Compound; Space group; Case; Functional; Remark; Result
isolated Co adatom on Ru(0001) with 25% Ag in the top layer; -; -; r2SCAN+rVV10; "this method missed its lab check on metal adatoms; the slab's magnetism may be an artefact; the added element's arrangement is assumed"; adsorption energy relative to the free atom (negative = bound) -4.135 eV
MgF2 (110) surface; -; reaction Mg(CH3COO)2* → Mg vacancy + Mg(CH3COO)2(g) at a top Mg atom (originally bonded to 5 F), cell area 1.58 nm²; RPBE//r2SCAN+rVV10; "not checked against measurements; a state may be metastable"; E_des of the etch product 2.72 eV
one H2O molecule on free-standing graphene with a six-atom hole (one ring); -; -; HSE06-D3(BJ) on r2SCAN+rVV10 geometries; "r2SCAN+rVV10 missed its lab check on the few such cases measured; the molecule can also react with the sheet"; physisorption energy (negative if bound) -0.211 eV
gaseous La(iPrCp); -; name: (isopropylcyclopentadienyl)lanthanum; CCSD(T)//ωB97X-D3(BJ); "not checked against measurements; a ground state's spin is unsure"; adiabatic IE with rearrangement upon ionization 4.63 eV
H-covered 4H-SiC(11-20); -; neutral Ga atom on Si's site, 1.07 nm² cell; r2SCAN+rVV10; -; "change in the cell's outward dipole (with Ga in the top atomic layer, from the slab with Ga in the fifth atomic layer) -0.07 e Å; change in the cell's outward dipole (with Ga in the second atomic layer, from the slab with Ga in the fifth atomic layer) -0.12 e Å; change in the cell's outward dipole (with Ga in the third atomic layer, from the slab with Ga in the fifth atomic layer) -0.08 e Å; change in the cell's outward dipole (with Ga in the fourth atomic layer, from the slab with Ga in the fifth atomic layer) -0.02 e Å; change in the cell's outward dipole (with Ga in the top atomic layer, without that site's H, from the slab with Ga in the fifth atomic layer) 0.07 e Å"
As dangling bond (backed by two Ga) with added OH near the interface of Al2O3 on As-terminated GaAs(001); -; interface 1 (Al2O3 on the upper As-terminated GaAs(001) face), 0.7 Å into the GaAs; r2SCAN; "one site in one model; shallow levels aren't counted; a lower structure may be missing; the passivant doesn't stay bonded at the defect; the defect moves or rebonds away from this site"; stable charge state across the GaAs band gap 0.00 e
rutile GeO2; P4_2/mnm; arsenic–nitrogen defect pair (AsGe–NO), charge +1, spin 1/2, about Cs symmetry, nucleus: N with 1 As at 1.88 Å and 2 Ge at 1.93 to 1.97 Å, part of the defect and with the most spin; DD-PBE0 on HSE06 geometries; -; "a_iso(¹⁴N) 35.1 MHz; axial part b of the ¹⁴N hyperfine interaction (A∥ = a_iso + 2b) 42.5 MHz; ¹⁴N NQCC 3.32 MHz; net unpaired spin inside the atomic Voronoi polyhedron 0.893 electrons"
CF3C(O)CHC(CF2)OH* → CF2C(O)CHC(CF3)O* + H* on Al/Cu-terminated η2-CuAl(001) (axes b < c < a); -; -; harmonic transition-state theory on optB88-vdW//rev-vdW-DF2; "the same calculation in rev-vdW-DF2 missed its lab check on barriers; the surface itself rearranges"; "decadic logarithm of the forward rate coefficient in s⁻¹ at 200 °C 6.9; decadic logarithm of the forward rate coefficient in s⁻¹ at 300 °C 8.0; decadic logarithm of the forward rate coefficient in s⁻¹ at 400 °C 8.8; log₁₀(k_−1/s⁻¹), reverse step, per site with θ = 1 for each reacting adsorbate, T = 300 °C -1.4"
amorphous In-Zn oxide (In:Zn = 2:1); -; O atom (bonded to 3 In at 2.10 to 2.18 Å), defect-free, quenched sample 8; LAK on r2SCAN geometries; "such values missed their lab check; a learned potential made the glass"; ¹⁷O NMR quadrupolar coupling parameter C_Q 4.12 MHz
Cl atom transfer from adsorbed AlH3Cl to the Al-terminated Ni2Al3(10-11) surface, leaving AlH3*; -; -; harmonic transition-state theory on optB88-vdW//rev-vdW-DF2; the same calculation in rev-vdW-DF2 missed its lab check on barriers; "decadic logarithm of the forward rate coefficient in s⁻¹ at 200 °C 9.7; decadic logarithm of the forward rate coefficient in s⁻¹ at 300 °C 10.2; decadic logarithm of the forward rate coefficient in s⁻¹ at 400 °C 10.5; log₁₀(k_−1/s⁻¹), reverse step, per site with θ = 1 for each reacting adsorbate, T = 300 °C 8.1"
amorphous indium gallium zinc oxide with an atomic ratio of In:Ga:Zn = 2:1:3; -; O atom (bonded to 1 In and 2 Zn at 1.93 to 2.05 Å), defect-free quenched configuration #4; r2SCAN with semicore states; "such values missed their lab check; a learned potential made the glass"; ¹⁷O NMR quadrupolar coupling parameter C_Q 5.03 MHz
2H-Se2W; -; antimony substitutional on selenium (SbSe); HSE06; "may be too deep; not checked against measurements"; acceptor level (-/0) above Ev 0.12 eV
α-Ge; -; aluminum–nitrogen defect pair (AlGe–NGe), μ_tot(q = -1) = 1 μB, μ_tot(q = -2) = 0 μB; r2SCAN; one charge is never the lowest (negative U); "configuration-coordinate difference ΔQ between the q = -1 and q = -2 equilibrium geometries 3.38 amu^½ Å; maximum atomic displacement between charge states -1 and -2 0.39 Å"
amorphous indium gallium zinc oxide with an atomic ratio of In:Ga:Zn = 2:1:1; -; "In atom (bonded to 6 O; 2.42 Å from the defect) at interstitial H (charge -1; as a hydroxyl; nearest metals In at 2.4 Å, Ga at 2.5 Å, In at 2.8 Å, In at 2.8 Å and In at 3.2 Å)"; r2SCAN; "not checked against measurements; a learned potential made the glass; it may ionize in a larger cell; metals trap two of the electrons, and in HSE06 such forms are almost never as stable as charge +1; includes a lasting rearrangement of the glass; without the cell's charged background, about 0.2 eV higher per unit of positive charge; with the core hole its sign may differ"; "initial-state In 1s binding energy relative to the average for indium in the defect-free film 0.13 eV; initial-state chemical shift of the In 1s XPS binding energy from the same atom's defect-free value -0.17 eV"
diamond cubic Si; -; tungsten substitutional (WSi), q = -1, S = 1/2, n_def = 1 × 10²⁰ cm⁻³, no scattering by free electrons or holes; HSE06 (partly with r2SCAN force constants) + T-matrix and Boltzmann transport; "the same calculation in r2SCAN missed its lab check on dopants that give free carriers; leaves out scattering by the defect's spin or reorientation; from a small supercell, whose images affect the defect strongly; the force constants are rough"; "κ_lat(200 K) 74.7 W/m·K; κ_lat(400 K) 47.2 W/m·K; κ_lat(600 K) 35.5 W/m·K"
AlSc; Pm-3m; scandium vacancy hopping, self-diffusion, X-rich limits taken at the pure elements or where vacancies form spontaneously, without other compounds of the system; PBEsol on r2SCAN geometries; "the same calculation in r2SCAN missed its lab check; the whole cell distorts, so it may depend on the cell's size; an upper bound; diffusion in real samples may be far faster"; "diffusion activation energy at the equilibrium vacancy concentration under Sc-rich conditions 2.84 eV; diffusion activation energy at the equilibrium vacancy concentration under Al-rich conditions 1.91 eV"
O-covered Ag(100) at a coverage of 6.0 O atoms/nm², starting from the clean surface; -; cell area 1.33 nm²; r2SCAN+rVV10; from a provisional projection; "initial mean ICOHP of intact Ag–Ag backbonds, surface Ag later bonded to 2 added O -0.65 eV; average back-bond ICOHP to Ag after surface modification (unbroken bonds, surface Ag with 2 added O) -0.44 eV"
amorphous gallium zinc oxide with an atomic Ga:Zn ratio of 1:1; -; "O atom (neighbours Ga at 1.81 Å (which has 4 O), Ga at 1.83 Å (4 O), Zn at 2.04 Å (4 O); 2.28 Å from the defect) at an O vacancy (charge +2; the missing O was bonded to 1 Ga and 3 Zn; nearest metals Zn at 2.0 Å, Zn at 2.3 Å, Zn at 2.5 Å, Ga at 3.2 Å and Ga at 3.2 Å)"; r2SCAN with half a core hole; "such values missed their lab check; a learned potential made the glass; includes a lasting rearrangement of the glass"; "O K-edge absorption onset shift relative to the same atom without the defect 0.25 eV; change in oxygen K-edge X-ray absorption centroid energy from that of the same atom without the defect 0.62 eV"
an extra K atom in amorphous W39Si23N38; -; relaxed from the largest voids, mean over sites; r2SCAN; "not checked against measurements; a learned potential made the glass; the glass settled further at some sites"; solution energy referenced to bulk K 0.39 eV
the gas-phase abstraction Al(CH3CH(CH3)O)(CH3)2 + Cl → Al(CH3CH(CH2)O)(CH3)2 + HCl; -; -; PW6B95-D3(BJ)//ωB97X-D3(BJ); -; heat of reaction ΔH at 298 K -3.4 kJ/mol
amorphous indium gallium zinc oxide with an atomic ratio of In:Ga:Zn = 5:1:3; -; "O atom (bonded to 2 In and 1 Zn; 3.90 Å from the defect) at an O vacancy (charge 0; the missing O was bonded to 4 In; nearest metals In at 1.8 Å, In at 1.9 Å, In at 1.9 Å, In at 3.6 Å and In at 3.7 Å)"; r2SCAN; "not checked against measurements; a learned potential made the glass; with the core hole its sign may differ"; "initial-state O 1s binding energy relative to the average for oxygen in the defect-free film -0.64 eV; initial-state chemical shift of the O 1s XPS binding energy from the same atom's defect-free value 0.04 eV"
MgO; Fm-3m; Ga on Mg's site next to a vacancy of Mg, charge 0, spin 1/2, about Cs symmetry, nucleus: O with 5 Mg at 2.13 to 2.23 Å, with the most spin; HSE06; HSE06, which gave the structure, may spread the hole too far; "smallest-magnitude principal value of the ¹⁷O hyperfine tensor 68.3 MHz; principal component of A(¹⁷O) with the second-largest magnitude 68.3 MHz; largest-magnitude principal value of the ¹⁷O hyperfine tensor -278 MHz; core-polarization contribution to the ¹⁷O isotropic hyperfine coupling constant 97.0 MHz"
Ga on As's site near the interface of Al2O3 on cation-terminated In0.5Ga0.5As(001); -; 7.9 Å into the In0.5Ga0.5As from interface 2, the lower cation-terminated (001) face of In0.5Ga0.5As against Al2O3, at a site bonded to 2 Ga + 2 In, Fermi level at the VBM of In0.5Ga0.5As, against α-Ga and grey As; r2SCAN; "one site in one model; not checked against measurements"; "ΔHf (q = +1) 2.35 eV; ΔHf (q = 0) 2.14 eV; ΔHf (q = -1) 2.34 eV; ΔHf (q = -2) 2.90 eV"
pristine monoclinic ZrO2(-111); -; "surface Zr atom (bonded to 6 O, and to O of the adsorbate; 1.4 Å below the adsorbate-free surface's top heavy atom; one of 3 alike) beside intact adsorbed dicobalt hexacarbonyl tert-butylacetylene, 0.75 nm⁻² coverage"; r2SCAN on r2SCAN+rVV10 geometries; at best metastable, as a reacted form is lower; ground-state partial charge on Zr from Bader analysis 2.65 e
amorphous InGaZnO4 surface with 6.9 OH groups per nm²; -; band of the O-H stretch of hydrogen-bonded OH bonded to Ga and In (one mode per cell) at the reacting site after the step O-H* + O-SiH2(NEt2)* → (O)2SiH2* + HNEt2 (earlier: SiH2(NEt2)2 binds at O-H and loses NEt2 as HNEt2), simulation cell of 1.2 nm²; r2SCAN+rVV10; "not checked against measurements; one small patch, and a learned potential made the glass; the product may have lower forms"; surface-normal component of the infrared intensity per cell 11 km/mol
cubic O3Y2; -; zinc substitutional on yttrium (ZnY), charge +2, spin 3/2, on the Y site with 6 O at a mean 2.28 Å, about C3 symmetry, nucleus: Y with 6 O at 2.20 to 2.39 Å, 2.39 Å from the atom with the most spin, mean of 3 alike; HSE06; "a lower, rearranged state exists; the ground state is unsure; the isotropic part lacks core polarization"; "A_iso(⁸⁹Y) 2.27 MHz; axial component b of the ⁸⁹Y hyperfine tensor (where A∥ = a + 2b) -0.38 MHz"
amorphous SiO2 on amorphous InGaZnO4; -; "Ga atom (bonded to 4 O at 1.81 to 1.91 Å; 3.8 Å from the defect's centre; 2.8 Å into the amorphous InGaZnO4 from the interface) at interstitial O (charge +2; 6.2 Å into the amorphous InGaZnO4 from the interface) in a stack"; PBEsol ΔSCF on HSE06 geometries; "atoms' shifts narrowly missed their lab check; one small model of the interface; includes a wider rearrangement of the stack; an unsure alignment; atoms move off their sites"; "ΔEB(Ga 2p) referenced to the average line position inside the a-InGaZnO4 layer without the defect 0.23 eV; initial-state contribution to the Ga 2p core-level shift relative to the mean line position inside defect-free amorphous InGaZnO4 0.24 eV; ΔBE(Ga 2p), final-state component, w.r.t. avg. BE inside defect-free a-InGaZnO4 -0.01 eV"
c-BN; -; carbon–oxygen defect pair (CN–ON), charge +1, spin 1/2, about C1 symmetry, nucleus: N with 4 B at 1.56 to 1.59 Å, 2.51 Å from the atom with the most spin; DD-PBE0 on HSE06 geometries; -; "a_iso(¹⁴N) 5.37 MHz; axial part b of the ¹⁴N hyperfine interaction (A∥ = a_iso + 2b) 3.15 MHz; ¹⁴N NQCC 0.33 MHz; net unpaired spin inside the atomic Voronoi polyhedron 0.050 electrons"
transition state of the gas-phase abstraction Mo(PhMe)2 + CH3 → Mo(cyclo[C(CH2)CHCHCHCHCH])(PhMe) + CH4; -; S = 1/2 pathway; ωB97X-D3(BJ); -; "absolute frequency of the imaginary mode 1830 cm^-1; Hirshfeld fragment charge (first reactant) 0.02 e; net spin population (α − β) on the first reactant moiety 0.49"
monoclinic HfO2; -; carbon–lutetium defect pair (CO–LuHf), charge +2, spin 1/2, on the O site with 3 Hf at a mean 2.08 Å, about C1 symmetry, nucleus: O with 4 Hf at 2.12 to 2.28 Å, 2.56 Å from the atom with the most spin; HSE06; -; "smallest-magnitude principal value of the ¹⁷O hyperfine tensor -6.57 MHz; principal component of A(¹⁷O) with the second-largest magnitude -6.74 MHz; largest-magnitude principal value of the ¹⁷O hyperfine tensor -14.8 MHz; core-polarization contribution to the ¹⁷O isotropic hyperfine coupling constant 1.68 MHz"
bond scission in SiH3N(CH3)2* to give N(CH3)2* and SiH3* on Si-terminated NbSi2(10-12) with a pre-existing I adlayer of 5.2 atoms per nm²; -; A = 1.53 nm²; rev-vdW-DF2; "this method missed its lab check on clean surfaces' barriers; an adsorbed state may be short-lived; the layer rearranges into a higher form than its reference, and a lower one may exist; further bonds break past the saddle"; activation energy (Ea) relative to the adsorbed reactant state 1.42 eV
gaseous WO; -; name: tungsten monoxide; r2SCAN-D4//ωB97X-D3(BJ); "includes a large, rough spin-orbit shift; a ground state's spin is unsure"; adiabatic electron affinity Eea 1.16 eV